Calculated properties

According to r2SCAN+rVV10, a lone Ru adatom on an Au-doped Ru(0001) surface (1/4 of top-layer sites substituted) (remark: the slab's magnetism may be an artefact; the added element's arrangement is assumed) has an adatom–Ru bond length (shortest) at the most stable site of 2.34 angstrom, a z_ad − z_top(clean) at the lowest-energy site of 1.31 angstrom, a Bader charge at the lowest-energy site of 0.01 e and a magnitude of the adatom's Hirshfeld magnetic moment (spin only) at the lowest-energy site of 0.00 Bohr magnetons.